{"formula": "ZrCuTlSeS2", "sg": "Cmcm", "xc": "r2SCAN shifted to the HSE06 gap", "refractive index n_a at 589 nm": 3.35, "RI at 589 nm (along b)": 3.09, "refractive index along the c axis at 589 nm": 4.07}
{"formula": "KPuO5P", "sg": "C2/c", "xc": "r2SCAN shifted to the HSE06 gap", "refractive index n at 589 nm for polarisation normal to (100)": 1.70, "RI at 589 nm (along b)": 1.76, "refractive index along the c axis at 589 nm": 2.16}
{"formula": "RuCaO4", "sg": "P-1", "xc": "r2SCAN shifted to the HSE06 gap", "n (λ = 589 nm, E at 44° to b)": 2.42, "refractive index at 589 nm at 36° to the c axis": 2.49, "refractive index for 589 nm light polarised at an angle of 13° to the a-axis": 2.67}
{"formula": "MgCaRb2Sb2", "sg": "P-4m2", "xc": "r2SCAN+rVV10 shifted to the HSE06 gap", "real part of the refractive index at 589 nm with the electric field perpendicular to c": 3.10, "refractive index along the c axis at 589 nm": 3.04}
{"formula": "KYMgBr6", "sg": "P-31c", "xc": "r2SCAN+rVV10 shifted to the HSE06 gap", "real part of the refractive index at 589 nm with the electric field perpendicular to c": 1.80, "refractive index along the c axis at 589 nm": 1.78}
{"formula": "C13H10N2O6", "sg": "P-1", "xc": "r2SCAN+rVV10 shifted to the HSE06 gap", "n (λ = 589 nm, E at 45° to b)": 1.50, "refractive index for 589 nm light polarised at an angle of 41° to the a-axis": 2.00, "refractive index at 589 nm at 35° to the c axis": 2.18}
{"formula": "Ga2MgSe4", "sg": "I-42m", "xc": "r2SCAN+rVV10 shifted to the HSE06 gap", "real part of the refractive index at 589 nm with the electric field perpendicular to c": 2.67, "refractive index along the c axis at 589 nm": 2.63}
{"formula": "Sr3In2(SeO3)6", "sg": "R-3c", "xc": "r2SCAN shifted to the HSE06 gap", "real part of the refractive index at 589 nm with the electric field perpendicular to c": 1.85, "refractive index along the c axis at 589 nm": 1.73}
{"formula": "VTiSe3", "sg": "R-3", "xc": "r2SCAN shifted to the HSE06 gap", "real part of the refractive index at 589 nm with the electric field perpendicular to c": 2.83, "refractive index along the c axis at 589 nm": 3.47}
{"formula": "YKGe2O6", "sg": "C2/c", "xc": "r2SCAN shifted to the HSE06 gap", "refractive index at 589 nm at 15° to the c axis": 1.72, "RI at 589 nm (along b)": 1.75, "refractive index for 589 nm light polarised at an angle of 29° to the a-axis": 1.75}
{"formula": "OsMnRbO6", "sg": "P312", "xc": "r2SCAN shifted to the HSE06 gap", "real part of the refractive index at 589 nm with the electric field perpendicular to c": 2.69, "refractive index along the c axis at 589 nm": 2.18}
{"formula": "C24H30N4O6P2", "sg": "P-1", "xc": "r2SCAN+rVV10 shifted to the HSE06 gap", "refractive index at 589 nm at 3° to the c axis": 1.71, "refractive index for 589 nm light polarised at an angle of 30° to the a-axis": 1.78, "n (λ = 589 nm, E at 52° to b)": 2.04}
{"formula": "CuY2O4", "sg": "Cmce", "xc": "r2SCAN shifted to the HSE06 gap", "refractive index n_a at 589 nm": 1.92, "RI at 589 nm (along b)": 2.46, "refractive index along the c axis at 589 nm": 2.47}
{"formula": "CrSb2S4Br", "sg": "C2/m", "xc": "r2SCAN+rVV10 shifted to the HSE06 gap", "refractive index at 589 nm at 18° to the c axis": 3.48, "refractive index for 589 nm light polarised at an angle of 45° to the a-axis": 3.75, "RI at 589 nm (along b)": 4.16}
{"formula": "C6H6N9Na3O3", "sg": "P-62c", "xc": "r2SCAN+rVV10 shifted to the HSE06 gap", "real part of the refractive index at 589 nm with the electric field perpendicular to c": 1.91, "refractive index along the c axis at 589 nm": 1.47}
{"formula": "CeRaN2", "sg": "P63/mmc", "xc": "r2SCAN shifted to the HSE06 gap", "real part of the refractive index at 589 nm with the electric field perpendicular to c": 3.83, "refractive index along the c axis at 589 nm": 4.04}
{"formula": "InZn2CuSe4", "sg": "I-42m", "xc": "r2SCAN shifted to the HSE06 gap", "real part of the refractive index at 589 nm with the electric field perpendicular to c": 2.91, "refractive index along the c axis at 589 nm": 2.87}
{"formula": "SnZnTl2Se4", "sg": "I-42m", "xc": "r2SCAN+rVV10 shifted to the HSE06 gap", "real part of the refractive index at 589 nm with the electric field perpendicular to c": 3.60, "refractive index along the c axis at 589 nm": 3.58}
{"formula": "NaKS2", "sg": "P-62m", "xc": "r2SCAN+rVV10 shifted to the HSE06 gap", "real part of the refractive index at 589 nm with the electric field perpendicular to c": 1.76, "refractive index along the c axis at 589 nm": 2.09}
{"formula": "SrAlO4B", "sg": "Pccn", "xc": "r2SCAN shifted to the HSE06 gap", "refractive index n_a at 589 nm": 1.64, "RI at 589 nm (along b)": 1.64, "refractive index along the c axis at 589 nm": 1.62}
{"formula": "PaNa3Se4", "sg": "Cmmm", "xc": "r2SCAN+rVV10 shifted to the HSE06 gap", "refractive index n_a at 589 nm": 2.37, "RI at 589 nm (along b)": 2.73, "refractive index along the c axis at 589 nm": 2.68}
{"formula": "ZrCe2Rb2Se6", "sg": "C2/m", "xc": "r2SCAN+rVV10 shifted to the HSE06 gap", "index of refraction at 589 nm for light polarized perpendicular to the ab-plane": 2.09, "refractive index n_a at 589 nm": 2.28, "RI at 589 nm (along b)": 2.29}
{"formula": "CoTeO3", "sg": "Pnma", "xc": "r2SCAN+U shifted to the HSE06 gap", "refractive index n_a at 589 nm": 2.19, "RI at 589 nm (along b)": 2.33, "refractive index along the c axis at 589 nm": 2.27}
{"formula": "C6H5N5", "sg": "P-1", "xc": "r2SCAN+rVV10 shifted to the HSE06 gap", "n (λ = 589 nm, E at 59° to b)": 1.51, "n (λ = 589 nm, E at 34° to b)": 1.92, "refractive index at 589 nm at 26° to the c axis": 2.04}
{"formula": "WTiTlO5F", "sg": "Ima2", "xc": "r2SCAN shifted to the HSE06 gap", "refractive index n_a at 589 nm": 2.34, "RI at 589 nm (along b)": 2.28, "refractive index along the c axis at 589 nm": 2.11}
{"formula": "W4Gd2O15", "sg": "P21/c", "xc": "r2SCAN shifted to the HSE06 gap", "refractive index at 589 nm at 45° to the c axis": 1.90, "RI at 589 nm (along b)": 1.96, "refractive index for 589 nm light polarised at an angle of 29° to the a-axis": 1.96}
{"formula": "RhAl2Br8", "sg": "C2/m", "xc": "r2SCAN+rVV10 shifted to the HSE06 gap", "RI at 589 nm (along b)": 1.93, "refractive index for 589 nm light polarised at an angle of 37° to the a-axis": 1.95, "refractive index at 589 nm at 38° to the c axis": 2.04}
{"formula": "LuCrPoO6", "sg": "P-31c", "xc": "r2SCAN shifted to the HSE06 gap", "real part of the refractive index at 589 nm with the electric field perpendicular to c": 4.03, "refractive index along the c axis at 589 nm": 2.32}
{"formula": "C2H7O8PSr", "sg": "P21/c", "xc": "r2SCAN+rVV10 shifted to the HSE06 gap", "refractive index for 589 nm light polarised at an angle of 7° to the a-axis": 1.57, "RI at 589 nm (along b)": 1.63, "index of refraction at 589 nm almost perpendicular to the ab-plane": 1.64}
{"formula": "VAlCsF6", "sg": "Imma", "xc": "r2SCAN+U shifted to the HSE06 gap", "refractive index n_a at 589 nm": 1.48, "RI at 589 nm (along b)": 1.49, "refractive index along the c axis at 589 nm": 1.48}
{"formula": "Ti2Rb3Br9", "sg": "Cmc21", "xc": "r2SCAN+U+rVV10 shifted to the HSE06 gap", "refractive index n_a at 589 nm": 1.98, "RI at 589 nm (along b)": 1.95, "refractive index along the c axis at 589 nm": 1.99}
{"formula": "Nd2LiRbSe4", "sg": "Cmcm", "xc": "r2SCAN+rVV10 shifted to the HSE06 gap", "refractive index n_a at 589 nm": 2.64, "RI at 589 nm (along b)": 2.53, "refractive index along the c axis at 589 nm": 2.56}